cubic InP (#216), (O_P + V_In) complex, charge-state-specific ground-state geometry by DD-r2SCAN → (−/2−) level relative to the valence band maximum 0.71 eV, pressure coefficient of the energy separation from the VBM up to the (-1/-2) level -29 meV/GPa, pressure derivative of the (-1/-2) level depth below the conduction-band minimum 116 meV/GPa
fluorinated α-Al2O3(0001), with 15.3 F per nm², ligand transfer F* + AlCl3 → Cl* + AlFCl2, which hands Cl to a top Al atom (originally bonded to 3 O and 3 F), 1.37 nm² cell by transition-state theory on HSE06-D3(BJ)//r2SCAN+rVV10 (remark: r2SCAN+rVV10 missed its lab check on barriers; a surface atom is also pulled from its site; the products lie above the transition state) → log10 of the reaction rate per free site (s⁻¹) from the gas at 1 Torr and 150 °C -13.1, log10 of the reaction rate per free site (s⁻¹) from the gas at 1 Torr and 250 °C -10.4, log10 of the reaction rate per free site (s⁻¹) from the gas at 1 Torr and 350 °C -8.5, log10 of the kinetic constant in s⁻¹ for the adsorbed molecule passing over the barrier at 150 °C -7.5, log10 of the kinetic constant in s⁻¹ for the adsorbed molecule passing over the barrier at 250 °C -3.7, log10 of the kinetic constant in s⁻¹ for the adsorbed molecule passing over the barrier at 350 °C -1.1
nickel replacing aluminum at a Σ9 (221)/[1-10] symmetrical tilt grain boundary in NiAl with the CsCl structure, solute coverage of 1.35 nm⁻² by PBEsol + Landauer transport (remark: the same calculation in r2SCAN missed its lab check on pure metals' clean boundaries; a lower structure may exist; may not be converged) → solute-induced increase in specific grain boundary resistance 0.070 fΩ m², AR 1.13 fΩ m², average probability of electron reflection 54.6 %, conductance per area from the Landauer formula 0.4835 ×10¹⁵ S/m²
tetragonal (P42/nmc) ZrO2 with Gd on 6.25% of the cation sites and Nb on 6.25% of the cation sites, stress-free, one quasi-random Zr28Gd2Nb2O64 cell by hybrid DFT (HSE06) (remark: not checked against measurements) → ⟨ε_∞⟩ 4.74
a free-standing (0001) film of 10 cation layers cut from wurtzite (P63mc) AlN, 2×2 cell, with 3 × (F⁻ added on the positive face and H⁺ added on the negative face) per 33 Å² cell by r2SCAN+rVV10 (remark: not checked against measurements) → deviation of the cation interplanar spacing d_7,8 from its bulk value (planes indexed from the surface with positive polarization charge) 0.4 %, deviation of the cation interplanar spacing d_8,9 from its bulk value (planes indexed from the surface with positive polarization charge) 0.4 %, deviation of the cation interplanar spacing d_9,10 from its bulk value (planes indexed from the surface with positive polarization charge) 0.5 %
4H-SiC (P63mc), interstitial C next to interstitial H, 4H polytype, charge 0, Cs symmetry, local vibrational mode: the 2nd highest of 7, a bend or wag of H across its bond to C by RPBE at r2SCAN's lattice → wave number within the harmonic approximation 1434 cm⁻¹
electron-induced dipolar dissociation of gaseous AsS2 into S⁻ and AsS⁺ by B2GP-PLYP-D3(BJ)//ωB97X-D3(BJ) (remark: not checked against measurements) → thermochemical threshold at 0 K 8.39 eV
Mo (110), bare, reaction [C4H9S]* + GaMe3 → Me* + [C4H9S]GaMe2 (GaMe3 = trimethylgallium) at a full inhibitor layer of butanethiol (bound by BuSH → C4H9S* + ½ H2; 5.9 per nm²), A = 1.54 nm², P = 10 Pa by transition-state theory on r2SCAN+rVV10 (remark: not checked against measurements; a higher saddle may lie on the way; from a constrained structure, not a true saddle; with estimated vibrations) → log10 of the frequency factor for reaction of the adsorbed molecule in s⁻¹ at 250 °C 10.9, log10 of the rate constant from the adsorbed state in s⁻¹ at 250 °C -13.2
C2H6 over Ru(0001) partly covered by a (2×2) O adlayer of one-quarter monolayer in hcp threefold hollows, not dissociated, surface concentration 0.99E14 cm-2 by rev-vdW-DF2 (remark: not checked against measurements) → ΔE_ads (negative means binding) -0.41 eV
OH-functionalized Si(100)-(2×1) with one OH/H pair on each dimer, identically oriented throughout the row, reaction O-H* + SiCl4 → O-SiCl3* + HCl (first ligand exchange), computational cell spanning 1.18 nm^2 by transition-state theory on HSE06-D3(BJ)//r2SCAN+rVV10 with a CCSD(T) cluster correction (remark: r2SCAN+rVV10 missed its lab check on barriers) → log10 of the reaction rate per free site (s⁻¹) from the gas phase at 1 Torr and 100 °C -3.2, log10 of the reaction rate per free site (s⁻¹) from the gas phase at 1 Torr and 200 °C -2.4, log10 of the reaction rate per free site (s⁻¹) from the gas phase at 1 Torr and 300 °C -1.9, log10 of the reaction rate per free site (s⁻¹) from the gas phase at 1 Torr and 400 °C -1.5, base-10 log of the elementary-step rate constant, in s⁻¹, from the adsorbed initial state at 100 °C 3.3, base-10 log of the elementary-step rate constant, in s⁻¹, from the adsorbed initial state at 200 °C 5.0
HfSiO4 (#141), point defect N_O, charge 0, spin 1/2, about Cs symmetry, nucleus: O with 1 Si at 1.63 Å and 2 Hf at 2.11 to 2.26 Å, 3.04 Å from the atom with the most spin, mean of 2 alike by r2SCAN on HSE06 geometries → C_Q(¹⁷O) -2.56 MHz, net spin within the atom's Voronoi cell 0.010 electrons
B in place of one Ti atom 4.2 Å below the TiN(100) surface, B moves off-site on relaxation by BEEF-vdW on rescaled rev-vdW-DF2 geometries (remark: the same calculation in rev-vdW-DF2 missed its lab check on pure metals; run without spin, though it may be magnetic) → substitution energy of B for Ti (B referenced to gas-phase BH3 minus 3/2 H2, Ti to solid Ti) 2.98 eV
the reaction SiH2N(CH3)2* → N(CH3)2* + SiH2* on Si-terminated ZrSi2(021) (axes c < a < b) by harmonic transition-state theory on RPBE//rev-vdW-DF2 → log10 k_f(200 °C) in s⁻¹ 3.8, log10 k_f(300 °C) in s⁻¹ 5.2, log10 k_f(400 °C) in s⁻¹ 6.2, lg(k_rev/s⁻¹) at 300 °C, site-normalised, unit coverages 3.9
bare TiSi2 (001) substrate (C54 phase), surface Si atom (bonded to 2 Si and 2 Ti, and to N of the adsorbate; 1.1 Å above the adsorbate-free surface's top heavy atom) beside reacted Sn(NMe2)4 (split into C2H6NSn (on Si and Ti), 2 × C2H6N (on Ti) and C2H6N (on Si)), surface coverage 0.64 nm⁻² by r2SCAN on r2SCAN+rVV10 geometries (remark: the thin slab distorts; the surface is metastable, as it has a lower form; other products may be lower) → Si Bader charge (ground state) 0.50 e, Si Bader charge (core-hole state, incl. hole charge) -0.23 e
CoSi2(111) (bare, Si-Co-Si termination), surface Si atom (bonded to 3 Co and 2 Si, and to Cl of the adsorbate; level with the adsorbate-free surface's top heavy atom; one of 2 alike) beside intact adsorbed InCl3, surface coverage 0.91 nm⁻² by RPBE ΔSCF on r2SCAN+rVV10 geometries (remark: its lab check passed, but had no case like this; at best metastable, as a reacted form is lower) → Si 2p3/2 core-level binding energy relative to E_F (calibrated against one experimental peak) 99.75 eV, ΔBE(Si 2p3/2) vs. the substrate peak 0.25 eV
reaction Ru(NH2)3(g) → Ru(NH2)2(g) + NH2(g) by CCSD(T)//ωB97X-D3(BJ) (remark: not checked against measurements; a ground state's spin is unsure) → bond dissociation energy at 0 K 3.34 eV